ωB97M-V//ωB97X-D3(BJ) run on gaseous Ni(OH)2, name: dihydroxonickel (remark: the singlet is spin-contaminated, so the true gap is probably about twice this) finished: ΔE_elec(singlet − triplet) = 0.55 eV
r2SCAN-D4//ωB97X-D3(BJ) run on gaseous IrClBr3⁻, triplet, anion of: tribromochloroiridium (remark: the singlet is spin-contaminated, so the true gap is probably about twice this) finished: ΔE_elec(singlet − triplet) = 0.22 eV